DFT results

* m-zirconia, H-O pair (Hᵢ–Oᵢ), charge +1, on the O site with 3 Zr at 2.05 to 2.16 Å, atom: Zr with 8 O at 2.08 to 2.29 Å, 2.2 Å from the defect: DFT (r2SCAN) Bader charge of Zr (ground state) 2.67 e, change in the Bader charge of Zr (from the perfect crystal) 0.01 e